Simulation summary

[DFT (LDA)] Ta4Nb2C3 in P3m1: calculated bandgap = 0.0 eV